DFT (LDA) predicts that SrSe3 (Pc) (remark: doubtful: it includes the strain energy of another functional's geometry) has a ΔHf of -0.97 eV/atom. AM05 gives BiIn6SbTe4 (C2/m) (remark: doubtful: it includes the strain energy of another functional's geometry) a ΔHf of -0.18 eV/atom. DFT-PBEsol predicts that SrKCO3F (P-6m2) has a ΔHf of -2.49 eV/atom. SevenNet-l3i5 (machine-learned potential) gives Ga2CaB2O7 (R32) a ΔHf of -2.35 eV/atom. optPBE-vdW gives NbYO4 (C2/m) a ΔHf of -3.36 eV/atom. mBEEF predicts that NbIr3 (P63/mmc) has a ΔHf of -0.68 eV/atom. DFT-HSE06 predicts that Co3NiAl8 (Pm-3m) has a ΔHf of -0.18 eV/atom. DFT-r2SCAN gives Al2NiZn2Zr3Mg (Amm2) a ΔHf of -0.48 eV/atom. AM05 predicts that CdCu2GeTe4 (I-42m) (remark: doubtful: it includes the strain energy of another functional's geometry) has a ΔHf of -0.05 eV/atom. DFT-PBEsol predicts that NaAlGe (F-43m) has a ΔHf of -0.03 eV/atom. WC gives AuCs5O2Se (P4/mmm) (remark: doubtful: it includes the strain energy of another functional's geometry) a ΔHf of -1.07 eV/atom. rev-vdW-DF2 gives TaNbPt2Pd8 (C2/m) a ΔHf of -0.44 eV/atom.